First-principles data

When CsCePdS₃ in P2₁/m, no. 11 is calculated with r2SCAN+rVV10, the avg. Bader charge (Cs) is 0.81 e, the avg. Bader charge (Ce) is 1.92 e, the avg. Bader charge (Pd) is 0.18 e and the avg. Bader charge (S) is -0.97 e.
When Ba₃InAlSi₂ in Imm2, no. 44 is calculated with DFT-r2SCAN, the avg. Bader charge (Ba) is 1.18 e, the avg. Bader charge (In) is -0.75 e, the avg. Bader charge (Al) is 0.73 e and the avg. Bader charge (Si) is -1.76 e.